Simulation summary

We ran HSE06 on the (010) surface of Zn3SeTe2 (space group Cc) (18.8 Å film) and found that its average distance from each atom to its closest neighbor is 2.517 Å, its slab thickness between the outermost nuclei is 17.40 Å and its closest atom–atom distance is 2.406 Å.
We ran r2SCAN on the (10-10) surface of BaV2CoO8 (space group P-3) (8.9 Å film) and found that its average distance from each atom to its closest neighbor is 1.797 Å, its slab thickness between the outermost nuclei is 7.727 Å and its closest atom–atom distance is 1.629 Å.
When the (110) surface of Ta2Se3 (space group P21/m) (11.9 Å film) is calculated with r2SCAN, the average distance from each atom to its closest neighbor is 2.504 Å, the slab thickness between the outermost nuclei is 11.07 Å and the closest atom–atom distance is 2.387 Å.
We ran r2SCAN on a (11-20) slab of rhombohedral Rh<sub>3</sub>Cu intermetallic (space group R-3m) (4.0-Å-thick slab) and found that its average distance from each atom to its closest neighbor is 2.493 Å, its slab thickness between the outermost nuclei is 2.462 Å and its closest atom–atom distance is 2.455 Å.
When the (100) surface of Ca2CrN3 (space group P-1) (14.1 Å film) is calculated with HSE06, the average distance from each atom to its closest neighbor is 1.945 Å, the slab thickness between the outermost nuclei is 12.88 Å and the closest atom–atom distance is 1.642 Å.
We ran r2SCAN on the (110) surface of Rh4Al (space group I4/m) (4.2 Å film) and found that its average distance from each atom to its closest neighbor is 2.546 Å, its slab thickness between the outermost nuclei is 2.994 Å and its closest atom–atom distance is 2.537 Å.
We ran PBEsol on a (100) slab of orthorhombic rubidium nickel arsenide (Rb<sub>2</sub>NiAs<sub>2</sub>) (space group Cmcm) (13.5-Å-thick slab) and found that its average distance from each atom to its closest neighbor is 2.731 Å, its slab thickness between the outermost nuclei is 12.25 Å and its closest atom–atom distance is 2.313 Å.
We ran r2SCAN on the (11-20) surface of BaAg2 (space group P6/mmm) (7.2 Å film) and found that its average distance from each atom to its closest neighbor is 2.990 Å, its slab thickness between the outermost nuclei is 4.713 Å and its closest atom–atom distance is 2.753 Å.
We ran r2SCAN on the (001) surface of Co4AgSe8 (space group F-43m) (5.0 Å film) and found that its average distance from each atom to its closest neighbor is 2.288 Å, its slab thickness between the outermost nuclei is 2.933 Å and its closest atom–atom distance is 2.242 Å.
When a (10-11) slab of rhombohedral cobalt germanide (Co<sub>3</sub>Ge<sub>2</sub>) (space group R-3m) (4.2-Å-thick slab) is calculated with PBEsol, the average distance from each atom to its closest neighbor is 2.366 Å, the slab thickness between the outermost nuclei is 3.333 Å and the closest atom–atom distance is 2.346 Å.
When the (10-10) surface of ScAu5 (space group P-62m) (8.6 Å film) is calculated with r2SCAN, the average distance from each atom to its closest neighbor is 2.764 Å, the slab thickness between the outermost nuclei is 7.106 Å and the closest atom–atom distance is 2.666 Å.
We ran HSE06 on a (100) slab of tetragonal magnesium zinc telluride (MgZn<sub>2</sub>Te<sub>3</sub>) (space group I-4m2) (4.4-Å-thick slab) and found that its average distance from each atom to its closest neighbor is 2.606 Å, its slab thickness between the outermost nuclei is 2.981 Å and its closest atom–atom distance is 2.571 Å.
We ran r2SCAN on a (10-11) slab of rhombohedral MgNi<sub>2</sub>In<sub>4</sub> intermetallic (space group R-3m) (3.7-Å-thick slab) and found that its average distance from each atom to its closest neighbor is 2.579 Å, its slab thickness between the outermost nuclei is 2.508 Å and its closest atom–atom distance is 2.533 Å.
When a (100) slab of tetragonal In<sub>3</sub>Ga<sub>2</sub>Te<sub>3</sub>Se<sub>2</sub> (space group I4/mmm) (8.3-Å-thick slab) is calculated with PBEsol, the average distance from each atom to its closest neighbor is 2.711 Å, the slab thickness between the outermost nuclei is 8.368 Å and the closest atom–atom distance is 2.457 Å.
When a (100) slab of tetragonal SrCaAg intermetallic (space group I4mm) (3.8-Å-thick slab) is calculated with r2SCAN, the average distance from each atom to its closest neighbor is 3.089 Å, the slab thickness between the outermost nuclei is 3.523 Å and the closest atom–atom distance is 2.990 Å.
When a (100) slab of orthorhombic zirconium molybdenum oxide (ZrMoO<sub>4</sub>) (space group Cmmm) (13.4-Å-thick slab) is calculated with r2SCAN, the average distance from each atom to its closest neighbor is 1.982 Å, the slab thickness between the outermost nuclei is 12.87 Å and the closest atom–atom distance is 1.882 Å.
We ran HSE06 on the (101) surface of alpha-CuAlBr4 (space group P-42c) (15.0 Å film) and found that its average distance from each atom to its closest neighbor is 2.332 Å, its slab thickness between the outermost nuclei is 13.98 Å and its closest atom–atom distance is 2.252 Å.
We ran r2SCAN on a (10-10) slab of hexagonal La<sub>2</sub>CrAl<sub>3</sub> intermetallic (space group P6<sub>3</sub>/mmc) (4.9-Å-thick slab) and found that its average distance from each atom to its closest neighbor is 2.888 Å, its slab thickness between the outermost nuclei is 3.682 Å and its closest atom–atom distance is 2.664 Å.
We ran r2SCAN on a (100) slab of monoclinic Pd<sub>4</sub>Cu<sub>3</sub>In<sub>2</sub> intermetallic (space group C2/m) (8.0-Å-thick slab) and found that its average distance from each atom to its closest neighbor is 2.595 Å, its slab thickness between the outermost nuclei is 6.950 Å and its closest atom–atom distance is 2.384 Å.
When a (010) slab of orthorhombic Cu<sub>2</sub>SiS<sub>2</sub>Se (space group Imm2) (11.0-Å-thick slab) is calculated with HSE06, the average distance from each atom to its closest neighbor is 2.187 Å, the slab thickness between the outermost nuclei is 9.270 Å and the closest atom–atom distance is 2.073 Å.
We ran PBEsol on the (111) surface of Mn8N (space group Fm-3m) (12.4 Å film) (remark: doubtful) and found that its average distance from each atom to its closest neighbor is 2.004 Å, its slab thickness between the outermost nuclei is 10.33 Å and its closest atom–atom distance is 1.854 Å.
When a (010) slab of orthorhombic lanthanum niobium oxide (LaNbO<sub>4</sub>) (space group Cmc2<sub>1</sub>) (14.6-Å-thick slab) is calculated with HSE06, the average distance from each atom to its closest neighbor is 2.001 Å, the slab thickness between the outermost nuclei is 12.87 Å and the closest atom–atom distance is 1.831 Å.
We ran PBEsol on a (110) film of Ti3WRu2 (about 9 Å thick, with Co for the outermost Ru) and found that its average distance from each atom to its closest neighbor is 2.512 Å, its thickness d from the bottommost to the topmost atom is 6.410 Å and its substituent–host nearest-neighbor distance in the film is 2.395 Å.
We ran HSE06 on a (100) slab of orthorhombic calcium oxide (CaO<sub>3</sub>) (space group Aea2) (11.3-Å-thick slab) and found that its average distance from each atom to its closest neighbor is 1.661 Å, its slab thickness between the outermost nuclei is 10.08 Å and its closest atom–atom distance is 1.425 Å.